Q: What does HSE06 give for a 2D slab of tungsten(IV) sulfide (+0.75% in-plane biaxial strain)?
A: The CBM depth below vacuum is 3.73 eV.

Task: estimate the PBEsol result for BeCSnTe [I2_12_12_1, No. 24] (remark: doubtful).
Answer: DOS within ~0.2 eV of EF 0.177 states/eV per atom

Task: estimate the PBEsol result for In4NPAs2 [P-42m] (at 0.5 GPa).
Answer: cell parameter a 5.730 Å, lattice constant c 5.753 Å, calculated density 5.750 g/cm³, average nearest-neighbor distance 2.364 Å, shortest P–neighbor distance in the first coordination shell 2.543 Å and longest center-to-vertex distance in the P coordination polyhedron 2.543 Å

Q: What does PBEsol give for MgO2Sn [P2_1/m, No. 11]?
A: The ΔHf is -1.85 eV/atom.

Task: estimate the PBE result for beta-moly disilicide [P6_222, No. 180] (under biaxial strain of +3.6% in the (0001) plane).
Answer: E_strain 39.05 meV atom⁻¹ and average in-plane normal stress (+ tensile, − compressive) 11.94 GPa

Q: What does PBE give for HfZrAs2P2 [Pm] (-1.2% uniaxial strain along [100])?
A: The cell volume per atom is 17.8 Å3/atom.

Q: What does PET-OMat-S (machine-learned potential) give for RuTl2 [I4_1/amd, No. 141]?
A: The ΔHf is 0.52 eV/atom.

Q: What does PBE give for α-quartz silicon(IV) oxide (under biaxial strain of -2% in the (0001) plane)?
A: The cell parameter a is 4.929 Å, the lattice constant c is 5.539 Å, the calculated density is 2.568 g/cm³, the average nearest-neighbor distance is 1.624 Å, the shortest O–neighbor distance in the first coordination shell is 1.624 Å and the longest center-to-vertex distance in the O coordination polyhedron is 1.629 Å.
As measured, unstrained SiO2 (α-quartz, P3221) has a = 4.914, c = 5.405 Å. As measured, unstrained SiO2 (β-quartz (low-temperature, trigonal), P3121) has a density of 2.65 g/cm³ (298 K).